Calculated properties

PBEsol on r2SCAN geometries predicts that Fe in solid solution in zirconium disilicide in Cmcm (rich limits set by the pure elements or spontaneous vacancies, ignoring other compounds) (remark: the same calculation in r2SCAN missed its lab check; may not be converged with the cell's size; this route is in doubt) has an equilibrium activation energy of diffusion by Zr vacancies, from its most stable site (Zr-rich) of 11.00 eV and an equilibrium activation energy of diffusion by Zr vacancies, from its most stable site (Si-rich) of 6.44 eV.